* wurtzite GaN (space group P6$_3$mc), Li$_{\mathrm{i}}$–Ca$_{\mathrm{Ga}}$, charge +1, spin 1/2, about Cs symmetry, nucleus: Ga with 4 N at 1.91 to 2.00 Å, 2.0 Å from the atom with the most spin: PBEsol on HSE06 geometries ⁶⁹Ga quadrupolar coupling constant C$_Q$ 21.9 MHz, net unpaired spin inside the atomic Voronoi polyhedron -0.001 electrons
* β-Ga$_2$O$_3$ (space group C2/m), O$_{\mathrm{i}}$–Ge$_{\mathrm{Ga}}$, charge 0, spin 1/2, on the Ga site with 4 O at a mean 1.84 Å, about C1 symmetry, nucleus: Ga with 4 O at 1.83 to 1.86 Å, 2.64 Å from the atom with the most spin: DD-PBE0 on HSE06 geometries (remark: this charge is never the stable one) ⁶⁹Ga quadrupolar coupling constant C$_Q$ 25.5 MHz, net unpaired spin inside the atomic Voronoi polyhedron -0.005 electrons